the reaction Rh(acac)(cod)* → Rh(cod)* + acac* on Rh(111) precovered with 10.2 H per nm² (1.57 nm² cell, acac: acetylacetonate, cod: 1,5-cyclooctadiene) was studied in harmonic transition-state theory on r2SCAN+rVV10//rev-vdW-DF2 (remark: the same calculation in rev-vdW-DF2 missed its lab check on clean surfaces' barriers; DFT didn't follow the whole path; the slab's lower magnetic state isn't used; may be too fast, as any rise to the separated fragments isn't counted), where its log10 of the forward rate constant in s⁻¹ (200 °C) equals 9.0, its log10 of the forward rate constant in s⁻¹ (300 °C) equals 9.8 and its log10 of the forward rate constant in s⁻¹ (400 °C) equals 10.3.
Within DD-r2SCAN, a nitrogen vacancy complexed with a scandium atom occupying a gallium lattice site in wurtzite gallium nitride (total magnetic moment 0 μB for q = +3 and 1 μB for q = +2, metastable configuration at q = +2) (remark: the pair isn't bound at some charges; such values missed their lab check) is found to have a relaxation energy (charge +3, from the geometry of charge +2) of 0.99 eV and a relaxation energy (charge +2, from the geometry of charge +3) of 1.07 eV.
Within HSE, Cr-doped, O-deficient tetragonal HfO₂ (P42/nmc) with Cr on 6.25% of cation sites and compensating vacancies on 1.56% of O sites (fully relaxed, single Hf₃₀Cr₂O₆₃ SQS) (remark: not checked against measurements; the tetragonal cell is distorted, and is tetragonal only on average) is found to have a mean optical permittivity of 4.38.
Within r2SCAN+rVV10, one Li atom on free-standing monolayer InSe with one Se vacancy in the upper face (remark: not checked against measurements) is found to have a barrier to pass through the sheet from where it lands (from above) of 1.18 eV and a barrier to pass through the sheet from where it lands (from below) of 1.22 eV.